| Crystal | Space group | Case | Method | Remark | Result |
|---|---|---|---|---|---|
| reduced-density amorphous InGaZnO4 (ρ = 5.53 g cm⁻³) | - | O atom (bonded to 1 In and 2 Ga; 2.93 Å from the defect) at an O vacancy holding two H (charge 0; as two H on metals; the missing O was bonded to 2 In and 1 Zn; nearest metals In at 2.0 Å, Zn at 2.1 Å, In at 2.1 Å, Zn at 3.6 Å and Zn at 3.6 Å) | LAK on r2SCAN geometries | such values missed their lab check; a learned potential made the glass | ¹⁷O C_Q 5.16 MHz |
| orthorhombic Rh2B | Pnma, orthorhombic | - | RPBE//rev-vdW-DF2 | not checked against measurements | ΔHf -0.21 eV atom⁻¹ |
| bare monoclinic HfO2(001) | - | C atom (bonded to O and 2 C, and to O of the surface) of intact adsorbed acetylacetone (enol), coverage 0.95 per nm² | PBEsol ΔSCF on r2SCAN+rVV10 geometries | not checked against measurements; the surface is metastable, as it has a lower form; at best metastable, as a reacted form is lower; a bond of the surface opens | C 1s core-electron binding energy shift (ΔCEBE) relative to C attached to O and 2 C in gas-phase 2,4-pentanedione, with bond lengths to heavy atoms of 1.25, 1.43 and 1.50 Å 0.74 eV |
| Si(100)-(2×1) surface with every surface dimer terminated by one H per atom | - | etch step (*Si)2(*SiH)GeF + HF(g) + H2O(g) → (*Si)2GeF2 + *SiH2 + H2O(g) (HF breaking the Ge-Si dimer bond, with H2O as the proton's relay; Ge in place of the reacting Si atom), 1.18 nm² cell | r2SCAN+rVV10 | - | lower bound on the imaginary frequency of the first-order saddle point 195 cm^-1 |
| aqueous [Al(HO2)(OH)(H2O)4]⁺ ion | - | octahedral, singlet, ligand bound by 1 O, protonated at O; ligand, in any protonation state: peroxide | B3LYP-D4/C-PCM with no outer waters | - | bond distance d(O–H) for the H with the most positive atomic charge 0.972 Å; zero-point energy 345.7 kJ mol⁻¹; Al coordination number 6 |
| gas-phase reaction HfCl4 → HfCl3 + Cl | - | - | a collision-limit estimate on PBE0-D3(BJ) | not checked against measurements | upper bound on log10(k∞/s⁻¹) at 200 °C -37.8; upper bound on log10(k∞/s⁻¹) at 300 °C -28.2; upper bound on log10(k∞/s⁻¹) at 400 °C -21.5 |
| 180° ferroelectric domain wall lying in the (21-30) plane of wurtzite GaN | - | an IDB* with a kink every 2½ cells, whose step moves those kinks, at +1% biaxial strain across the polar axis | r2SCAN+rVV10 | - | mean Ga bond length in the bulk-like region of a domain 1.954 Å; lav(Ga), domain wall 1.949 Å; average Ga bond length in the activated state for wall propagation 1.946 Å |
| elementary step Mo(CH3)Cl3* + * → MoCl3* + CH3* on Mo(110) | - | - | harmonic transition-state theory on RPBE//rev-vdW-DF2 | a bond is so stretched that an adsorbate may be little more than its pieces; further bonds break past the saddle | log10 of the rate constant of the forward reaction in s⁻¹ at 200 °C 10.3; log10 of the rate constant of the forward reaction in s⁻¹ at 300 °C 10.8; log10 of the rate constant of the forward reaction in s⁻¹ at 400 °C 11.1 |
| amorphous mixed oxide of indium, gallium and zinc in the atomic proportions 2:2:1 | - | O atom (bonded to 1 In and 2 Ga; 2.82 Å from the defect) at interstitial H (charge -1; as a hydroxyl; nearest metals Ga at 2.3 Å, In at 2.6 Å, In at 2.7 Å, Ga at 2.7 Å and In at 2.9 Å) | LAK on r2SCAN geometries | such values missed their lab check; a learned potential made the glass; the structure isn't a minimum in HSE06; metals trap two of the electrons, and in HSE06 such forms are almost never as stable as charge +1 | ¹⁷O C_Q 4.76 MHz |
| RuSi | Pm-3m | free-standing 0.81 nm diameter [100] nanowire, 12 atoms per repeat, as Ru6Si6 | r²SCAN | magnetic here, unlike the bulk, perhaps spuriously | mean change in bond length after relaxation, relative to the as-cut structure -2.2 %; maximum wire width measured from nucleus to nucleus 7.0 Å |
| V_O–2H complex near the a-SiO2/a-InGaZnO4 interface in model 2 | - | 5.7 Å into the amorphous SiO2 from interface 2 | r²SCAN | one site in one model; the passivant doesn't stay bonded at the defect; includes a wider rearrangement of the stack; an unsure charge correction; not checked against measurements | passivation energy gain relative to 2 free H atoms (positive = bound), for the Fermi level at EV in a-InGaZnO4 8.53 eV; binding energy of 2 H relative to free atoms (positive = bound), with the Fermi level at midgap of amorphous InGaZnO4 7.02 eV |
| cubic Ir | Fm-3m, cubic | isolated 1.09 nm thick (110) slab, 8 atomic layers, with 9.5 O atoms/nm² adsorbed in an ordered layer on the top face | PBEsol + non-self-consistent spin-orbit coupling on rescaled r2SCAN geometries | - | Fermi-level DOS normalized per conductor atom 1.30 states/(eV atom) |